Computed values

| Compound | Space group | Case | Theory | Remark | Defect formation enthalpy ΔHf [eV] |
|---|---|---|---|---|---|
| trigonal PtRu₂Sc₃ | P3̄m1 | neutral scandium monovacancy (next to 4 Pt and 4 Ru), 36-atom cell, from the pure elements | r2SCAN-L | doubtful: it includes the strain energy of another functional's geometry | 4.04 |
| monoclinic Al₅Ag₇Y | C2 | neutral silver-on-aluminum antisite (site 3 of 3), 26-atom cell, from the pure elements | TM | doubtful: it includes the strain energy of another functional's geometry | 0.30 |
| tetragonal Rh₄LaGe₂ | P4₂/mnm | neutral lanthanum monovacancy, 28-atom cell, from the pure elements | GGA-PBEsol | - | 3.97 |
| monoclinic Ga₃Y₅ | C2/m | neutral yttrium monovacancy (site 3 of 4), 32-atom cell, Y-rich | MACE-MPA-0 (machine-learned potential) | - | 2.41 |
| Al4NP3 | Amm2 | neutral P vacancy (site 1 of 2), 32-atom cell, from the pure elements | LAK | doubtful: it includes the strain energy of another functional's geometry | 3.46 |
| trigonal InIr₂O₆ | P3̄1m | neutral interstitial helium atom, 27-atom cell, from the pure elements | SevenNet-l3i5 (machine-learned potential) | - | 0.95 |
| tetragonal Au₂Pt | I4/mmm | neutral gold interstitial, 27-atom cell, Pt-rich | r²SCAN | doubtful | 5.83 |
| rhombohedral ScCaS₂ | R3̄m | neutral calcium monovacancy, 28-atom cell, from the pure elements | HSE06 | doubtful: it includes the strain energy of another functional's geometry | 1.17 |